* CaAuPb in Pnma: DFT (r2SCAN) energy span of the middle 80% of the occupied gold d-projected density of states 1.47 eV